DFT results

Within r2SCAN, Ta24Os5Ir3 (space group Im-3) is found to have a density of 18.00 g/cm³, a cohesive energy of 8.29 eV/atom and a states at Fermi level of 0.538 per eV per atom. Within r2SCAN+U+rVV10, Cu₂Ti₅O₁₂ (space group P-1, no. 2) is found to have a volume of 11 Å³/atom. WBSe₃ (space group P-3m1, no. 164) (pair: B W) was studied in a learned potential, where its cost of the cheapest exchange of two atoms by a learned potential, in cells that it relaxed and DFT didn't equals 9.42 eV. The (001) surface of Hg3ZnTe4 (space group I-42m) was studied in r2SCAN+rVV10, where its ionization energy equals 5.3 eV.